formula; space group; case; functional; remark; substitution energy [eV]
NaH3Co2Mo2O10; C2/m; Ga substituting for Co, 1 in 4; HSE06; doubtful: the cell isn't fully relaxed; 0.9
TiSi4TaC6; P3m1; point defect Ga_{Si} (site 1 of 4), 1 out of 16; r²SCAN; -; 1.2
GeClBr; Pmn21; Sb substituting for Ge, 1 in 8; rev-vdW-DF2; doubtful: it relaxed to a cell whose proportions differ from the given one's by over 8%; 1.4
MgZr2Ir3; P4/mmm; point defect Pt_{Ir} (next to 6 Ir, 4 Mg and 4 Zr), 1 out of 12; optB88-vdW; doubtful: it includes the strain energy of another functional's geometry; -0.3
AuInBi; P3m1; point defect Sn_{In} (site 1 of 3), 1 out of 12; HSE06; doubtful: it includes the strain energy of another functional's geometry; 0.2
BaTiO3; Amm2; point defect Na_{Ti}, 1 out of 8; r²SCAN+rVV10; -; 11.0
SnS; P4/m; point defect Sb_{S} (site 1 of 2), 1 out of 16; LDA; -; 1.5
4H-ZnS; -; point defect Sb_{S} (site 2 of 2), 1 out of 16; r²SCAN; -; 3.4
Sn3Si5C3Ge5; Pm; point defect Sb_{Ge} (site 1 of 5), 1 out of 10; PET-MAD-S 1.6 (machine-learned potential); -; 0.9
CuZn2GaTe4; I-42m; point defect As_{Te}, 1 out of 20; PBEsol; doubtful; 0.7
Ti6NbBi; Amm2; point defect Sb_{Bi}, 1 out of 4; HSE06; doubtful: it includes the strain energy of another functional's geometry; -1.0
α-GeSe; Pnma; point defect S_{Se}, 1 out of 16; rMS-RPBEl; doubtful: it includes the strain energy of another functional's geometry; 0.0
Sc2Ir; Fd-3m; Ru substituting for Ir, 1 in 8; r²SCAN; -; 1.2
HgCN2; P2_1/c; point defect Ge_{N} (3-fold site), 1 out of 16; rMS-RPBEl; doubtful: it includes the strain energy of another functional's geometry; 0.1
Ba2CuGa3Al4; C222; point defect Pb_{Ga} (5-fold site), 1 out of 9; PET-MAD-S 1.6 (machine-learned potential); -; 0.5
WMoS2Te2; -; point defect Cl_{S} (next to 1 Mo and 2 W) in a sheet, 1 out of 12; r²SCAN; doubtful; 1.0
BaSrGe2; Pmc2_1; point defect La_{Ba}, 1 out of 8; r²SCAN+rVV10; -; -0.2
MgLaRu; P31m; point defect Ni_{Ru} (next to 3 La and 6 Mg), 1 out of 9; r²SCAN; -; -0.6
Y3GaS6; Cmc2_1; point defect Zn_{Ga}, 1 out of 4; HSE06; doubtful: it includes the strain energy of another functional's geometry; 1.8
CuHg2GaTe4; I-42m; Pb substituting for Cu, 1 in 4; WC; doubtful; 0.7
zinc-blende BP; -; point defect Pt_{B}, 1 out of 27; SevenNet-0 (machine-learned potential); -; 1.2
AuIn2; Fm-3m; point defect Mn_{Au}, 1 out of 8; PBEsol; doubtful: a missing or small moment may come from starting with too little spin, or none; 2.0
L12 FePd3; Pm-3m; Ni substituting for Fe, 1 in 8; HSE06; doubtful: it includes the strain energy of another functional's geometry; 1.2
MgCu4Bi; F-43m; point defect Cd_{Bi}, 1 out of 4; PET-OMAD-S (machine-learned potential); -; -0.4